a shorted capacitor of polar (Pca21) Hf0.5Zr0.5O2 (001) between Pd(111) electrodes, 8 cation planes thick, ordered alloy, fcc Pd strained to fit the film, abrupt single-domain model, polarization counted from cubic fluorite; TASK on r2SCAN+rVV10 geometries (remark: the same calculation in HSE06 missed its lab check; the electrode is strained by up to 5.4%); electron Schottky barrier height with polarization pointing away from the interface 2.89 eV; electron SBH at the interface on the head side of the polarization vector 3.26 eV; φ_Bp at the interface where P points from the electrode into the film 2.45 eV; φ_Bp at the interface where P points from the film into the electrode 2.08 eV